Computed values

Task: estimate the r2SCAN+rVV10 result for a single Ru adatom on Ru(0001), with a full layer of H in fcc hollows (remark: the adatom is metastable, as it's lower once it enters or rearranges the surface; functionals disagree on its spin).
Answer: distance to the nearest H atom (at its lowest site) 1.81 Å, height above the clean surface's outermost atom (at its lowest site) 0.89 Å, Bader charge (at its lowest site) 0.32 e and magnitude of its Hirshfeld spin moment (at its lowest site) 1.87 μB